- wurtzite ZnO (P63mc), complex of Ag replacing Zn and N replacing O (Ag(Zn)–N(O)), charge -1, spin 1/2, about C3v symmetry, nucleus: Zn with 4 O at 1.97 to 2.01 Å, 2.96 Å from the atom with the most spin: DD-PBE0 on HSE06 geometries (remark: the isotropic part lacks core polarization) isotropic ⁶⁷Zn hyperfine coupling a -2.31 MHz, axial ⁶⁷Zn hyperfine coupling b (A∥ = a + 2b) 0.31 MHz